First-principles data

- ScCp3 adsorbed on Al/Sc-terminated Al3Sc(111): detailed balance with unit sticking on r2SCAN+rVV10//rev-vdW-DF2 (remark: the same calculation in rev-vdW-DF2 missed its lab check on binding energies) log10 k_des (s⁻¹) at 200 °C 2.5, log10 k_des (s⁻¹) at 300 °C 5.1, log10 k_des (s⁻¹) at 400 °C 6.9
- Al(CH3CH(CH2)CH3)2Cl adsorbed on the Al/Ni-terminated NiAl(110) surface: detailed balance with unit sticking on rev-vdW-DF2 (remark: this method missed its lab check on binding energies) log10 k_des (s⁻¹) at 200 °C 2.4, log10 k_des (s⁻¹) at 300 °C 5.2, log10 k_des (s⁻¹) at 400 °C 7.1
- C2H2 adsorbed on Si/Ti-terminated Ti5Si3(0001): detailed balance with unit sticking on r2SCAN+rVV10//rev-vdW-DF2 (remark: the same calculation in rev-vdW-DF2 missed its lab check on binding energies; run without spin, with rev-vdW-DF2's change with spin added; the program warned about an electronic state) log10 k_des (s⁻¹) at 200 °C -31.6, log10 k_des (s⁻¹) at 300 °C -23.1, log10 k_des (s⁻¹) at 400 °C -17.2
- SiCl2 on Ni-terminated δ-Ni2Si(100), indexed with b < a < c: detailed balance with unit sticking on r2SCAN+rVV10//rev-vdW-DF2 (remark: the same calculation in rev-vdW-DF2 missed its lab check on binding energies) log10 k_des (s⁻¹) at 200 °C -16.2, log10 k_des (s⁻¹) at 300 °C -10.5, log10 k_des (s⁻¹) at 400 °C -6.4
- WOF4(ads) on W(110): detailed balance with unit sticking on RPBE//rev-vdW-DF2 (remark: the same calculation in rev-vdW-DF2 missed its lab check on binding energies) log10 k_des (s⁻¹) at 200 °C 2.7, log10 k_des (s⁻¹) at 300 °C 5.2, log10 k_des (s⁻¹) at 400 °C 7.0
- CH3C(CH3)O(ads) on Ru(0001): detailed balance with unit sticking on optB88-vdW//rev-vdW-DF2 (remark: the same calculation in rev-vdW-DF2 missed its lab check on binding energies) log10 k_des (s⁻¹) at 200 °C 7.0, log10 k_des (s⁻¹) at 300 °C 9.0, log10 k_des (s⁻¹) at 400 °C 10.3
- AlHF2 adsorbed on Rh(111): detailed balance with unit sticking on RPBE//rev-vdW-DF2 (remark: the same calculation in rev-vdW-DF2 missed its lab check on binding energies; a bond is so stretched that an adsorbate may be little more than its pieces) log10 k_des (s⁻¹) at 200 °C -1.4, log10 k_des (s⁻¹) at 300 °C 1.6, log10 k_des (s⁻¹) at 400 °C 3.7
- Al(N(CH3)2)2Br on Al-terminated γ-TiAl(110): detailed balance with unit sticking on r2SCAN+rVV10//rev-vdW-DF2 (remark: the same calculation in rev-vdW-DF2 missed its lab check on binding energies; the slab's lower magnetic state isn't used) log10 k_des (s⁻¹) at 200 °C -11.9, log10 k_des (s⁻¹) at 300 °C -6.4, log10 k_des (s⁻¹) at 400 °C -2.5
- NH3/C54-TiSi2(131) (Si/Ti-terminated, axis convention a < b < c): detailed balance with unit sticking on rev-vdW-DF2 (remark: this method missed its lab check on binding energies) log10 k_des (s⁻¹) at 200 °C 0.4, log10 k_des (s⁻¹) at 300 °C 2.9, log10 k_des (s⁻¹) at 400 °C 4.6
- SiH2F2(ads) on Mo(110): detailed balance with unit sticking on optB88-vdW//rev-vdW-DF2 (remark: the same calculation in rev-vdW-DF2 missed its lab check on binding energies; some starts fell apart, so it may be short-lived) log10 k_des (s⁻¹) at 200 °C -4.1, log10 k_des (s⁻¹) at 300 °C -0.5, log10 k_des (s⁻¹) at 400 °C 2.0
- SiF3CH3 adsorbed on Si-terminated NiSi2(111): detailed balance with unit sticking on optB88-vdW//rev-vdW-DF2 (remark: the same calculation in rev-vdW-DF2 missed its lab check on binding energies) log10 k_des (s⁻¹) at 200 °C 12.2, log10 k_des (s⁻¹) at 300 °C 12.6, log10 k_des (s⁻¹) at 400 °C 12.9
- SiHI3(ads) on Si-terminated WSi2(112), tetragonal phase: detailed balance with unit sticking on rev-vdW-DF2 (remark: this method missed its lab check on binding energies; a pose with a barely broken bond is lower; some starts fell apart, so it may be short-lived) log10 k_des (s⁻¹) at 200 °C 10.3, log10 k_des (s⁻¹) at 300 °C 11.4, log10 k_des (s⁻¹) at 400 °C 12.2
- Al(CH2CHCH2)(C2H5)2/RhAl(110) with mixed Al/Rh termination: detailed balance with unit sticking on optB88-vdW//rev-vdW-DF2 (remark: the same calculation in rev-vdW-DF2 missed its lab check on binding energies) log10 k_des (s⁻¹) at 200 °C -3.7, log10 k_des (s⁻¹) at 300 °C 0.4, log10 k_des (s⁻¹) at 400 °C 3.2
- HCN/NiSi(111) with mixed Ni/Si termination: detailed balance with unit sticking on RPBE//rev-vdW-DF2 (remark: the same calculation in rev-vdW-DF2 missed its lab check on binding energies) log10 k_des (s⁻¹) at 200 °C 3.9, log10 k_des (s⁻¹) at 300 °C 6.3, log10 k_des (s⁻¹) at 400 °C 7.9
- TaF4 adsorbed on Al-terminated Al3Ta(110): detailed balance with unit sticking on optB88-vdW//rev-vdW-DF2 (remark: the same calculation in rev-vdW-DF2 missed its lab check on binding energies) log10 k_des (s⁻¹) at 200 °C -14.8, log10 k_des (s⁻¹) at 300 °C -9.1, log10 k_des (s⁻¹) at 400 °C -5.1
- PH3 on MnP-type RhSi(011), Si-terminated, in the b < a < c axis setting: detailed balance with unit sticking on optB88-vdW//rev-vdW-DF2 (remark: the same calculation in rev-vdW-DF2 missed its lab check on binding energies) log10 k_des (s⁻¹) at 200 °C 5.5, log10 k_des (s⁻¹) at 300 °C 7.3, log10 k_des (s⁻¹) at 400 °C 8.6